Q: What does B3LYP-D4/C-PCM with 12 explicit outer waters give for [Ta(SO4)(OH)3(H2O)2] in water (octahedral, singlet, ligand bound by 1 sulfuryl O; ligand, in any protonation state: sulfate)?
A: The mean bond length from Ta to the ligand's sulfuryl O is 2.042 Å, the mean Ta–OH bond distance is 1.892 Å, the ⟨r(Ta–OH2)⟩ is 2.227 Å, the number of hydrogen bonds donated to outer-sphere water molecules is 5 and the number of hydrogen bonds accepted from outer-sphere water molecules is 7.